Calculated properties

With PBEsol ΔSCF on r2SCAN+rVV10 geometries, we obtain for a surface Co atom (bonded to 9 Co, and to Cl of the adsorbate; 0.1 Å above the adsorbate-free surface's top heavy atom; one of 9 alike) beside reacted PCl3 (split into P (on Co) and 3 × Cl (on Co)) on pristine Co(0001) (coverage 1.19 per nm²) (remark: its lab check passed, but had no case like this; other products may be lower; about the mean of a spin-split line) a Co 2p3/2 core-level shift with respect to the substrate line of -0.20 eV.